First-principles data

Within r²SCAN, a (11-20) slab of CaAuAs (P-6m2, No. 187) (15.2 Å film) is found to have a work function of 3.85 eV.